Calculated properties

We ran r2SCAN+rVV10 on K2Na6Ni3Ga4 (P-3m1) and found that its integrated solar absorptance A_sol of an optically flat surface is 27 %, its −ε1/ε2 at 555 nm is 1.43, its R at 555 nm is 65 %, its luminous transmittance in daylight (10 nm film) is 68 %, its 555 nm reflectivity contrast between light polarizations is 12 points and its principal plasma energy ratio ħω_p,mid/ħω_p,max is 1.

We ran r²SCAN on Ca2Pt (Pnma) and found that its integrated solar absorptance A_sol of an optically flat surface is 43 %, its −ε1/ε2 at 555 nm is 0.76, its R at 555 nm is 65 %, its luminous transmittance in daylight (10 nm film) is 45 % and its 555 nm reflectivity contrast between light polarizations is 3 points.